{"formula": "pristine Si(100) in the p(2×2) asymmetric-dimer structure", "case": "band of the symmetric C-H stretch of CH3 bonded to N (2 modes per cell) at the reacting site after the step SiMe3(NMe2) → SiMe3* + NMe2*, 1.2 nm² supercell", "xc": "DFT (PBEsol)", "remark": "not checked against measurements; the product may have lower forms; rough, from few k-points", "IR intensity per cell summed over both in-plane directions [km/mol]": 480}
{"formula": "isolated neutral N–Hg atom pair", "case": "lowest state identified, atoms colliding head-on, vs. initial relative kinetic energy", "xc": "scalar-relativistic CCSD(T)", "remark": "not checked against measurements", "r_min at 1000 eV [Å]": 0.4798, "r_min at 3000 eV [Å]": 0.3209}
{"formula": "TaAs", "sg": "I4_1md", "xc": "RPBE on rescaled r²SCAN geometries", "remark": "not checked against measurements", "bulk Sharvin conductance per unit area in the [1-10] direction at 300 K [×10¹⁵ S/m²]": 0.0436}
{"formula": "F_O in a-InGaZnO4", "case": "charge -1, as a fluoride ion, with two electrons trapped near it, with F bonded to In at 2.13 Å, In at 2.23 Å, In at 2.45 Å", "xc": "r2SCAN meta-GGA", "remark": "a learned potential made the glass; in a larger cell the conduction band may take its electrons", "highest local vibrational mode frequency of the defect (harmonic, frozen host) [cm-1]": 390, "AIM charge q(F) of that atom [e]": -0.81}
{"formula": "SiGe (F-43m) with B on 3.7% of the Ge sites (8.7×10²⁰ cm⁻³)", "case": "ordered alloy, periodic array of neutral dopants, at the undoped r2SCAN lattice, no spin-orbit coupling", "xc": "r2SCAN meta-GGA", "remark": "not checked against measurements", "hole Fermi energy (Ev − EF) with the acceptors replaced by host atoms and their holes compensated by jellium [eV]": 0.328}
{"formula": "pristine TiN(100)", "case": "Ru atom (bonded to 7 C) of intact adsorbed tricarbonyl(1,3-cyclohexadiene)ruthenium, adsorption density 0.86 nm⁻²", "xc": "r²SCAN ΔSCF on r²SCAN+rVV10 geometries", "remark": "not checked against measurements; less sure for a transition metal in a compound", "core-level Ru 3d5/2 binding-energy shift (relative to Ru bonded to 7 C in gaseous Ru(chd)(CO)3, after adding the adsorbate-free surface's work function) [eV]": -2.81, "initial-state part of the Ru 3d5/2 shift (relative to Ru bonded to 7 C in gaseous Ru(chd)(CO)3, after adding the adsorbate-free surface's work function) [eV]": -0.80, "final-state (screening) part of the Ru 3d5/2 shift (relative to Ru bonded to 7 C in gaseous Ru(chd)(CO)3, after adding the adsorbate-free surface's work function) [eV]": -2.01}
{"formula": "self-trapped holes (a peroxide at charge +2) in amorphous In-Ga-Zn oxide (In:Ga:Zn = 4:1:1)", "case": "on atoms within a few Å of an O site at the top of the valence band, originally bonded to In at 2.05 Å, In at 2.11 Å, In at 2.15 Å, Fermi level at the conduction band minimum, against the perfect film", "xc": "HSE06 hybrid DFT", "remark": "a learned potential made the glass; not checked against measurements, and a related check on crystals missed; one site in one model", "formation energy in charge state +2 [eV]": 2.64}
{"formula": "CHNH* dissociation to CNH* + H* on the NiAl(110) surface exposing both Al and Ni", "xc": "harmonic transition-state theory on optB88-vdW//rev-vdW-DF2", "remark": "the same calculation in rev-vdW-DF2 missed its lab check on barriers", "log10 of the forward rate constant in s⁻¹ at 200 °C": 3.5, "log10 of the forward rate constant in s⁻¹ at 300 °C": 5.2, "log10 of the forward rate constant in s⁻¹ at 400 °C": 6.4, "300 °C reverse rate constant per site at unit coverages, log10(k/s⁻¹)": 6.4}
{"formula": "RhCl3* + AlI2* → AlClI2* + RhCl2* on RhAl(110) (Al/Rh termination)", "xc": "rev-vdW-DF2", "remark": "this method missed its lab check; a pose with a barely broken bond is lower; close to its periodic image, so may depend on the cell's size", "activation energy Ea (reference: reactants adsorbed separately) [eV]": 0.31}
{"formula": "otherwise bare Y2O3(111) slab in the bixbyite structure carrying 1.5 adsorbed HCl per nm²", "case": "surface unit cell of 1.94 nm²", "xc": "r²SCAN+rVV10", "pre-modification mean Bader charge of surface Y that becomes bonded to 1 added Cl [e]": 2.18, "mean QTAIM (Bader) atomic charge of surface Y in the modified surface, 1 added Cl attached [e]": 2.22, "mean Y–O back-bond length before modification, for back bonds that stay intact, surface Y bonded to 1 of the added Cl [Å]": 2.231, "average backbond length to O after the modification for surface Y bound to 1 of the added Cl (intact backbonds only) [Å]": 2.266}
{"formula": "CH3N* dissociation to CH3* + N* at the (110) surface of molybdenum", "xc": "rev-vdW-DF2", "remark": "not checked against measurements", "energy change of the surface reaction, each species adsorbed on its own [eV]": -0.49}
{"formula": "amorphous InGaZnO_x (In/Ga/Zn molar ratio 2/2/1)", "case": "O atom (bonded to 1 In and 2 Ga at 1.88 to 2.08 Å), melt-quench model no. 7, without defects", "xc": "r²SCAN with semicore states", "remark": "such values missed their lab check; a learned potential made the glass", "nuclear quadrupole coupling constant C_Q of ¹⁷O [MHz]": 3.35}